Simulation summary

Within optB88-vdW//rev-vdW-DF2, the splitting of adsorbed SiH₄ into adsorbed SiH₃ and one hydrogen adatom on the silicon-terminated (10-11) plane of hexagonal MoSi₂ (remark: not checked against measurements) is found to have a ΔE_rxn (species adsorbed separately) of -0.86 eV. An O atom (bonded to 1 In, 1 Ga and 1 Zn; 3.78 Å from the defect) at an O vacancy holding one H (charge +1; as H on metal; the missing O was bonded to 3 Ga; nearest metals Ga at 1.9 Å, Ga at 2.3 Å, Ga at 2.3 Å, Zn at 2.5 Å and Ga at 3.4 Å) in amorphous In-Ga-Zn oxide (In:Ga:Zn = 1:2:1) was studied in LAK on r²SCAN geometries (remark: such values missed their lab check; a learned potential made the glass), where its ¹⁷O quadrupolar coupling constant C_Q equals 5.49 MHz. Within r²SCAN+rVV10 on rescaled r²SCAN geometries, the N interstitial in rhodium aluminide (space group Pm-3m) (in equilibrium with N₂ at 1 bar, compound phases excluded) (remark: not checked against measurements) is found to have a log10 of the nitrogen solubility (atoms per host atom) at 100 °C of -43.1, a log10 of the nitrogen solubility (atoms per host atom) at 400 °C of -25.6 and a log10 of the nitrogen solubility (atoms per host atom) at 800 °C of -17.4. Within transition-state theory with Eckart tunneling on ωB97M-V//ωB97X-D3(BJ), the gas-phase protolysis Pt(MeCp)(CH3)3 + N2H4 → Pt(NH2NH)(MeCp)(CH3)2 + CH4 (remark: this method missed its lab check on rates) is found to have a log10 of the high-pressure-limit rate constant (cm³ molecule⁻¹ s⁻¹) at 100 °C of -40.3, a log10 of the high-pressure-limit rate constant (cm³ molecule⁻¹ s⁻¹) at 200 °C of -35.2, a log10 of the high-pressure-limit rate constant (cm³ molecule⁻¹ s⁻¹) at 300 °C of -31.7 and a log10 of the high-pressure-limit rate constant (cm³ molecule⁻¹ s⁻¹) at 400 °C of -29.2. Within scalar-relativistic r²SCAN, an isolated pair of neutral Mg and Tl atoms (lowest electronic state found, spin-unrestricted) is found to have a Nα − Nβ at R = 2 Å of 1, a Nα − Nβ at R = 2.2 Å of 1, a Nα − Nβ at R = 2.4 Å of 1, a Nα − Nβ at R = 2.6 Å of 1 and a Nα − Nβ at R = 2.8 Å of 1. Within r²SCAN with semicore states, an In atom (bonded to 5 O at 1.98 to 2.29 Å) in amorphous indium gallium zinc oxide with an atomic ratio of In:Ga:Zn = 2:2:1 (undefected host, quenched structure no. 7) (remark: such values missed their lab check, which had only other elements; a learned potential made the glass) is found to have a C_Q (e²qQ/h) of ¹¹⁵In of -234 MHz. solid Co(C14H24N2)(C5H5) (C14H24N2 has SMILES C(C=NC1CCCCC1)=NC1CCCCC1) (molecular crystal, space group P-1, Z = 2 in the primitive cell) was studied in rev-vdW-DF2 (remark: this method missed its lab check on differences between like compounds; probably too high, as the crystal has no thermal expansion or disorder), where its ΔS_sub(298 K, 1 bar) equals 235 J/(mol K). the saddle point for the gas-phase SiH₂Cl₂ + (CH₃)₂NNH₂ → SiHCl₂NHN(CH₃)₂ + H₂ protonolysis reaction (reaction path with spin multiplicity 1) was studied in ωB97X-D3(BJ), where its r(Si–H) for the bond being broken equals 1.77 Å, its MBO(Si–H) for the breaking bond equals 0.52, its r(H–N) for the bond being broken equals 1.25 Å, its MBO(H–N) for the breaking bond equals 0.41, its length of the forming Si–N bond equals 1.84 Å and its Mayer bond order (MBO) of the Si–N bond being formed equals 0.82. Within r²SCAN, the fcc rhodium (111) junction with a 4-atomic-plane rock-salt ZrN(001) liner (stack listed bottom to top, 5:3:5 surface unit cells, maximum strain 1.6%, twist between close-packed rows of successive crystals 14° then 14°, leads aligned) (remark: this method missed its lab check; an idealized interface; it has moments that may be an artifact) is found to have an adhesion energy per unit area at the upper Rh/ZrN interface of 2.82 J m-2. an excess Li atom dissolved in porous OSG (SiCOH) at two methyl groups per three Si (charge state +1, averaged over cells) was studied in r²SCAN (remark: the glass is a bond-switching model), where its Bader charge of Li in the initial state of the migration equals 0.92 e, its N↑ − N↓ in the initial state of migration equals 0 μ_B, its Li nearest-neighbor distance before migration equals 1.95 Å and its host strain energy at the start of the migration path equals 0.66 eV. t-HfO₂:Al (P42/nmc) with 6.25% Al on the cation sublattice and 1.56% charge-compensating V_O on the O sublattice (coherent with the (001) plane of the polar phase at -2% biaxial strain, in its own most stable orientation, one SQS supercell (Hf₃₀Al₂O₆₃)) was studied in r²SCAN+rVV10 (remark: the tetragonal cell is distorted, and is tetragonal only on average), where its mean qB(Al) equals 2.58 e, its mean qB(Hf) equals 2.73 e and its mean qB(O) equals -1.38 e. Mo(321) with adsorbed CH₃NC was studied in r²SCAN+rVV10//rev-vdW-DF2 (remark: the same calculation in rev-vdW-DF2 missed its lab check), where its formation energy relative to CH₄(g), NH₃(g) and H₂(g) equals 1.30 eV. an excess Ag atom in non-crystalline Na₂Si₂O₅ (charge state 0, averaged over cells) was studied in r²SCAN (remark: not checked against measurements; a learned potential made the glass), where its barrier to diffuse 10 Å from its lowest-energy site equals 1.02 eV. Within r²SCAN-D4//ωB97X-D3(BJ), the gas-phase ion-pair formation e⁻ + Mg(SMe)2 → Mg(SMe)⁺ + SMe⁻ + e⁻ (remark: not checked against measurements) is found to have a thermodynamic threshold energy at 0 K of 8.46 eV. Within r²SCAN+rVV10//rev-vdW-DF2, atomic H adsorbed on Si-terminated CoSi2(111) precovered with 8.1 Cl per nm² (1.12 nm² cell) (remark: the same calculation in rev-vdW-DF2 missed its lab check on clean surfaces; the surface itself rearranges) is found to have a formation energy relative to H₂(g) of -0.34 eV and a change in E_ads with respect to the pristine surface (positive = less strongly bound) of 0.16 eV. Within one-shot HSE06 on r²SCAN+rVV10 orbitals and geometries, a Pca2_1 ZrO₂ (100) slab in vacuum (6 cation layers) (polar c axis, bare surfaces) (remark: not checked against measurements) is found to have an E_surf (mean of both faces) of 1.4 J m-2, a relative energy ΔE referenced to monoclinic P21/c bulk of 429.8 meV per cation and a relative energy of the parent bulk polymorph, referenced to bulk monoclinic P21/c of 62.4 meV per cation. Within r²SCAN+rVV10, benzaldehyde adsorbed on bare Ru(0001) (coverage 0.99 per nm², intact) is found to have a minimum C-Ru distance between adsorbate C and surface Ru of 2.13 Å, a minimum O-Ru distance between adsorbate O and surface Ru of 2.19 Å, a maximum change in C–O bond length upon adsorption of 0.153 Å, a largest adsorption-induced change in C-C bond length of 0.065 Å and a maximum change in C–H bond length upon adsorption of -0.022 Å. A C atom (bonded to 3 F and C; C-F 1.32 to 1.41 Å, C-C 1.52 Å) of intact adsorbed hexafluoroacetylacetone (enol) on clean (001) face of TiSi₂ in the C54 structure (surface coverage 0.64 nm⁻²) was studied in PBEsol ΔSCF on r²SCAN+rVV10 geometries (remark: its lab check passed, but had no case like this; the thin slab distorts; the surface is metastable, as it has a lower form), where its C 1s core-electron binding energy (CEBE) from EF on a scale anchored to one measured line equals 291.99 eV. a Si dangling bond (backed by two Si and one O) near the interface of SiO2 on Si(001) (1.2 Å into the Si from interface 1, total charge 0, reaction: Si• + H2 → Si-H + H) was studied in LC-ωPBE (remark: one path at one site in one model; the released atom ends up bonded, not free; the same calculation in HSE06 missed its lab check), where its activation energy of the forward reaction equals 0.90 eV, its reverse barrier equals 1.42 eV and its energy of reaction (final minus initial state) equals -0.52 eV. the gas-phase ion-pair formation e⁻ + 1-C6H12 → CH2CHCH2CH2CH2⁺ (rearranged) + CH3⁻ + e⁻ (parent molecule: 1-hexene) was studied in r²SCAN-D4//ωB97X-D3(BJ) (remark: not checked against measurements), where its thermodynamic threshold energy at 0 K equals 10.33 eV. a stack of α-In2Se3-type In2S3 (fourfold side up), α-In2Se3-type In2S3 (fourfold side up) and α-In2Se3-type In2S3 (fourfold side down) (bottom to top) in AcBbA BaCcB CaAbC stacking (sites labeled bottom to top, uppercase for anions and lowercase for cations) was studied in HSE06 on r²SCAN+rVV10 geometries (remark: not checked against measurements; rough, as the gap is nearly or fully closed), where its share of the CBM partial charge density in layer 2 from the bottom equals 45 % and its share of the CBM partial charge density in layer 3 from the bottom equals 54 %. Within HSE, a Zn antisite on the In site in IGZO (space group P2/m) (Ga and Zn ordered in rows, charge +1, spin 1, on the In site with 6 O at a mean 2.19 Å, about Cs symmetry, nucleus: In with 6 O at 2.15 to 2.24 Å, 2.24 Å from the atom with the most spin, mean of 2 alike) is found to have a quadrupolar coupling constant CQ of ¹¹⁵In of 151 MHz, a nuclear quadrupole coupling asymmetry η of 0.19, a Voronoi atomic spin population ρ of -0.004 electrons, a s-orbital spin population in the atom's PAW sphere of -0.002 electrons and a p-orbital spin population in the atom's PAW sphere of -0.003 electrons. An O atom (bonded to 1 In, 1 Ga and 1 Zn; 3.45 Å from the defect) at interstitial H (charge -1; as H on metal; nearest metals Ga at 1.9 Å, In at 2.0 Å, Zn at 2.5 Å, In at 3.0 Å and In at 3.1 Å) in amorphous indium gallium zinc oxide with an atomic ratio of In:Ga:Zn = 2:1:1 was studied in HSE06 on r²SCAN geometries (remark: such values missed their lab check; a learned potential made the glass; usually not the lowest form at this charge), where its ¹⁷O quadrupolar coupling constant C_Q equals 4.30 MHz. The band of the bend of GeH bonded to B, Ge and two Si (2 modes per cell) at the reacting site after the step BH3(g) + H* → BH2* + H2(g) (at a surface Ge atom next to Ge) on H-passivated Si(001)-2×1 (2.4 nm² per periodic cell) was studied in r²SCAN+rVV10 (remark: the product may have lower forms), where its ω_harm (lowest mode of the band) equals 522 cm⁻¹ and its position of the band's highest-lying mode in the harmonic approximation equals 554 cm⁻¹. antifluorite dirhodium phosphide (structure optimized with r2SCAN) was studied in HSE06 + Boltzmann transport with a constant mean free path (remark: the same calculation in r2SCAN missed its lab check), where its normal Hall coefficient at 295 K (low field, negative for n-type conduction) equals 2.46 ×10⁻¹⁰ m³/C. O⁻ formation from gaseous IrO₂F by electron-induced ion-pair dissociation, leaving IrOF⁺ was studied in ωB97M-V//ωB97X-D3(BJ) (remark: not checked against measurements; unsure, as CCSD(T) disagrees), where its thermodynamic threshold energy at 0 K equals 13.14 eV. the dissociation of an isolated TeOF₃ molecule into TeOF₂ and F⁻ upon capture of a free electron was studied in PBE0-D3(BJ)//ωB97X-D3(BJ) (remark: not checked against measurements), where its thermodynamic threshold energy at 0 K equals -1.31 eV. an extra Ru atom in amorphous TaB2 (relaxed from the largest voids, mean over sites) was studied in RPBE on r²SCAN geometries (remark: the same calculation in r2SCAN missed its lab check; a learned potential made the glass; single hops understate the barrier to diffusion), where its Em of the easiest single hop equals 1.73 eV and its transition-state solution energy for the easiest hop, relative to bulk ruthenium equals 1.94 eV. Bis(ethylbenzene)molybdenum adsorbed on a full inhibitor layer of butanal (bound by butanal → C4H7O* + ½ H2; 5.6 per nm²), less one molecule per cell, on pristine TiN(100) (in-plane cell area 1.78 nm²) was studied in optB88-vdW//r²SCAN+rVV10 (remark: not checked against measurements), where its adsorption energy for molecular (undissociated) adsorption, negative if favorable equals -1.15 eV. Cl at the Al site in the (111)-oriented Al₃Sc/TiN coincidence-lattice interface with N-terminated TiN (1 solute per 0.87 nm², 1:4 surface unit cell match, twist angle 0°, TiN strain -3.4% and -3.4%) was studied in r²SCAN (remark: this method missed its lab check; an idealized interface, with no sites tried inside the TiN; the fracture surfaces are metastable; the conductor would break within itself first), where its ΔW_sep per solute atom (Rice-Wang), solute on the TiN fracture surface, negative for embrittlement equals -1.38 eV and its change in interfacial work of separation ΔW_sep per area, solute on the TiN side after fracture equals -0.25 J m-2. an isolated neutral Br–W atom pair (state: lowest found, energy reference: free atoms) was studied in scalar-relativistic ωB97M-V (remark: not checked against measurements; lacks spin-orbit coupling, which matters here), where its V(r = 1.8 Å) equals 2.749 eV, its V(r = 2 Å) equals -1.415 eV and its V(r = 2.2 Å) equals -3.198 eV. Within RPBE-D3//r²SCAN+rVV10, AlMe2Cl adsorbed on β-Si3N4(0001) with 6.0 OH and 6.0 NH per nm² (coverage 0.67 per nm², intact) (remark: not checked against measurements; counts from the monomer, though the vapour can be largely dimers; the surface is metastable, as it has a lower form; a bond of the surface opens) is found to have an adsorbate binding energy Eb (more negative = stronger binding) of -1.32 eV.